| crystal | system | method | ⟨d(Si-O)⟩ to the surface before the kick [Å] | Si-Cl bond length within the group before the kick [Å] | net Bader charge on the group before the kick [e] | pre-recoil Bader charge Q_B of the Si that receives the kick [e] | average QTAIM charge of the O atoms directly bonded to it before the impulse [e] |
|---|---|---|---|---|---|---|---|
| α-cristobalite SiO₂(101) at a coverage of 4.9 Cl/nm² | recoil ejection of SiCl from the surface, whole SiCl group kicked along the outward surface normal, 3 Si–O bonds to the surface, group's Si atom 1.88 Å below the topmost atom, 1.63 nm² cell, 0 K | r2SCAN | 1.61 | 2.01 | 2.42 | 3.17 | -1.62 |